First-principles data

Task: estimate the HSE06 result for Cs2TlIrCl6 (Fm-3m, #225).
Answer: calculated band gap 3.2 eV

Q: What does r2SCAN give for NbIn (I4/mmm, #139)?
A: The calculated band gap is 0.0 eV.

Task: estimate the HSE06 result for CsCeTe2 (R-3m, #166).
Answer: calculated band gap 2.2 eV

Task: estimate the r2SCAN result for La2PdCu3 (Fmmm, #69).
Answer: calculated band gap 0.0 eV

Q: What does HSE06 give for MgGa2TeS6 (C2/c)?
A: The calculated band gap is 2.3 eV.

Task: estimate the HSE06 result for BaLa3(BO3)4 (R32, #155).
Answer: calculated band gap 0.0 eV

Q: What does HSE06 give for Rb2Tc3Se6 (C2/c, #15)?
A: The calculated band gap is 1.5 eV.

Task: estimate the HSE06 result for Rb3ScU2S6 (C2/m, #12).
Answer: calculated band gap 0.7 eV

Q: What does r2SCAN+rVV10 give for AsF5 (P63/mmc, #194)?
A: The calculated band gap is 5.9 eV.

Task: estimate the r2SCAN result for Ni4IrCu (C2/m).
Answer: calculated band gap 0.0 eV

Q: What does HSE06 give for CeNdO2Cl2 (P4mm, #99) (remark: 4f levels left out)?
A: The calculated band gap is 3.4 eV.

When YCu3S3 (trigonal, P-3) is measured, the band gap is 1.78 eV (conductivity).
Q: What does HSE06 give for YCu3S3 (R-3, #148)?
A: The calculated band gap is 2.2 eV.